[r²SCAN] Ba2Sr2Tl (I4/mmm): mass density = 4.21 g/cm3, cohesive energy per atom = 2.17 eV/atom, total density of states (TDOS) at E_F = 0.87 per eV per atom
[r2SCAN+rVV10] InAl2N3 (P63mc): mass density = 4.87 g/cm3, cohesive energy per atom = 5.14 eV/atom
[r²SCAN] MgCdZnP2 (P3m1): mass density = 4.41 g/cm3, energy relative to competing phases = 28 meV per atom, cohesive energy per atom = 2.61 eV/atom
[r2SCAN+D4] GeF2·H2O (P21): mass density = 3.17 g/cm3, energy relative to competing phases = 18 meV per atom
[r2SCAN+D4] HfAs2Se2 (P-3m1): mass density = 6.35 g/cm3, energy relative to competing phases = 12 meV per atom, total density of states (TDOS) at E_F = 0.10 per eV per atom
[r²SCAN] TiNiBe4 (P-6m2): mass density = 3.99 g/cm3, energy relative to competing phases = 37 meV per atom, cohesive energy per atom = 4.40 eV/atom, total density of states (TDOS) at E_F = 0.37 per eV per atom
[r²SCAN] Sr3Hf2(CN2)7 (C2221): mass density = 3.54 g/cm3, energy relative to competing phases = 4 meV per atom, cohesive energy per atom = 6.12 eV/atom
[r2SCAN+rVV10] SiSbH (Cmc21): mass density = 3.98 g/cm3, energy relative to competing phases = 99 meV per atom, cohesive energy per atom = 3.22 eV/atom
[r²SCAN] HfW2N (I4/mmm): mass density = 16.79 g/cm3, cohesive energy per atom = 7.72 eV/atom, total density of states (TDOS) at E_F = 0.378 per eV per atom
[r²SCAN] NaLi2H3 (Immm): mass density = 1.08 g/cm3, cohesive energy per atom = 2.24 eV/atom
[r²SCAN] ZrZnAl2 (P4/mmm): mass density = 5.23 g/cm3, cohesive energy per atom = 4.10 eV/atom, total density of states (TDOS) at E_F = 0.234 per eV per atom
[r²SCAN] LiNbWO6 (R3): mass density = 5.98 g/cm3, energy relative to competing phases = 19 meV per atom
[r2SCAN+D4] GaF2 (Pc): mass density = 4.08 g/cm3
[r²SCAN] ReOsB4 (P-6m2): mass density = 12.87 g/cm3, energy relative to competing phases = -25 meV per atom, cohesive energy per atom = 7.11 eV/atom, total density of states (TDOS) at E_F = 0.14 per eV per atom
[r2SCAN+rVV10] LiAlI4 (Pmn21): mass density = 4.15 g/cm3, energy relative to competing phases = 36 meV per atom, cohesive energy per atom = 2.81 eV/atom
[GGA-PBE] Na2LiSb (P63/mmc): mass density = 2.77 g/cm3, energy relative to competing phases = 2 meV per atom, cohesive energy per atom = 2.13 eV/atom
[r²SCAN] ordered In0.5Al0.5P (Pna21): mass density = 3.69 g/cm3, energy relative to competing phases = 3 meV per atom, cohesive energy per atom = 3.75 eV/atom
[r²SCAN] C14 HfOs2: mass density = 18.74 g/cm3, energy relative to competing phases = 87 meV per atom, cohesive energy per atom = 7.96 eV/atom, total density of states (TDOS) at E_F = 0.85 per eV per atom
[r2SCAN+rVV10] SrPt (Cmcm): mass density = 9.06 g/cm3, energy relative to competing phases = 24 meV per atom, cohesive energy per atom = 4.86 eV/atom, total density of states (TDOS) at E_F = 0.14 per eV per atom
[r²SCAN] CsLa2CuSe4 (Cmcm): mass density = 5.40 g/cm3, energy relative to competing phases = -20 meV per atom, cohesive energy per atom = 4.66 eV/atom
[GGA-PBEsol] Ca2AcAsO6 (R3): mass density = 6.22 g/cm3
[r2SCAN+U] O4-LiCoO2 (P63mc): mass density = 4.89 g/cm3, energy relative to competing phases = 41 meV per atom [measured: LiCoO2 (R-3m): density 5.1 g/cm³]
[r2SCAN+rVV10] LiClF2 (C2/c): mass density = 2.38 g/cm3, energy relative to competing phases = 94 meV per atom, cohesive energy per atom = 2.96 eV/atom
[r2SCAN+rVV10] CuHgSCl (Pmma): mass density = 6.23 g/cm3, energy relative to competing phases = 16 meV per atom, cohesive energy per atom = 2.81 eV/atom [measured: CuHgSCl (orthorhombic): density 6.16 g/cm³ (295 K, calculated from X-ray cell)]